DFT results

* rock salt GaN with Mg on 16.7% of the cation sites and Nb on 8.33% of the cation sites, stress-free, one quasi-random Ga36Mg8Nb4N48 cell: r2SCAN (remark: the same calculation in r2SCAN+rVV10 missed its lab check) energy relative to the wurtzite phase 602.3 meV per formula unit
* rock salt ZnO with Li on 4.17% of the cation sites and In on 4.17% of the cation sites, stress-free, one quasi-random Zn44Li2In2O48 cell: PBEsol (remark: the same calculation in r2SCAN+rVV10 missed its lab check) energy relative to the wurtzite phase 187.5 meV per formula unit